[MS2] InGa2Al2B3P8 (P2): enthalpy of mixing ΔH_mix from the P222 end members Ga3Al2B3P8 and In3Al2B3P8 = 4.979 meV atom⁻¹